{"formula": "SnNi2", "sg": "Fd-3m, cubic", "xc": "DFT (LDA)", "lowest optical phonon at the zone centre (negative if imaginary) [cm⁻¹]": -86.01}
{"formula": "Pd3Ge", "sg": "Pm-3m, cubic", "xc": "PET-MAD-S 1.6 (machine-learned potential)", "remark": "without LO-TO splitting", "highest zone-center phonon frequency [cm-1]": 224}
{"formula": "Cd3PbSe3S", "sg": "Cm, monoclinic", "xc": "DFT (PBEsol)", "mean electron effective mass [m_e]": 0.69}
{"formula": "Cd5S4Te", "sg": "R3m, rhombohedral", "xc": "DFT (PBEsol)", "lowest optical phonon at the zone centre (negative if imaginary) [cm⁻¹]": 22.02}
{"formula": "Al2Ta3Ti3C4", "sg": "P-3m1, trigonal", "xc": "PET-MAD-S 1.6 (machine-learned potential)", "lowest optical phonon at the zone centre (negative if imaginary) [cm⁻¹]": 66.16}
{"formula": "TaBa2RbO5", "sg": "Immm, orthorhombic", "xc": "r²SCAN+D3(BJ)", "formation energy [eV/atom]": -2.96}
{"formula": "Ac2MgO4", "sg": "I4/mmm, tetragonal", "xc": "hybrid DFT (HSE06)", "calculated smallest direct gap [eV]": 4.078, "shear modulus (Hill average) [GPa]": 82.14, "Young's modulus (Hill average) [GPa]": 206.6, "elastic constant C11 [GPa]": 258.9, "elastic constant C12 [GPa]": 62.61, "elastic constant C13 [GPa]": 95.97}
{"formula": "ZnHg2SeTe2", "sg": "Imm2, orthorhombic", "case": "at p = 3 GPa", "xc": "DFT (r2SCAN)", "lattice constant a [Å]": 4.335, "lattice constant b [Å]": 4.370, "lattice constant c [Å]": 18.53, "density [g/cm³]": 7.576, "mean distance to the nearest neighbour [Å]": 2.625, "shortest distance from Se to its first shell of neighbours [Å]": 2.481}
{"formula": "ScTa5", "sg": "P-62m", "xc": "PET-OMAD-S (machine-learned potential)", "volume [Å³/atom]": 18.5}
{"formula": "BaSr3In4N4", "sg": "I4mm", "xc": "SG4", "density of states within about 0.4 eV of the Fermi level [states/eV per atom]": 0.205, "energy of mixing from SrInN and BaInN in the P4/nmm structure [meV/atom]": 13.01}
{"formula": "Al4In2As3PSb2", "sg": "C2, monoclinic", "xc": "DFT (PBEsol)", "hole mass (harmonic mean over directions) [m_e]": 0.135, "shear modulus (Hill average) [GPa]": 30.89, "Young's modulus (Hill average) [GPa]": 79.47, "highest zone-centre vibration of the computed cell [cm⁻¹]": 371.4, "energy of mixing from InAl2P2Sb and InAl2As2Sb in the Imm2 structure [meV/atom]": -0.134, "Poisson's ratio (Hill average)": 0.286}
{"formula": "Mg6CaSr2Sb6", "sg": "P-31m, trigonal", "xc": "PET-OMat-S (machine-learned potential)", "volume [Å³/atom]": 30.2}